Computed values

Within r2SCAN, NbWRhIr (I-4m2) is found to have an absorption of a small sphere in water (400 to 700 nm) of 8.4 μm²/μm³ and an absorption of a small sphere in water (700 to 1350 nm) of 5.3 μm²/μm³.